DFT results

A C atom (in C6H17HfN2O; bonded to 3 H and C; one of 2 alike) of the adsorbed product of the step O-Hf(NEtMe)3* + H2O → O-Hf(NEtMe)2(OH)* + HNEtMe (earlier: Hf(NEtMe)4 binds at O-H and loses NEtMe as HNEtMe) on a-Ta2O5 with OH coverage of 4.7 nm⁻² (adsorbed at an areal density of 0.79/nm²) was studied in HSE06 ΔSCF on r2SCAN+rVV10 geometries (remark: not checked against measurements; one small patch, and a learned potential made the glass; the surface is metastable, as it has a lower form; the product may have lower forms), where its carbon 1s core-electron binding energy shift (ΔCEBE) from the C site with 3 H and one C as bonded neighbours in an isolated TEMAH molecule equals -0.75 eV.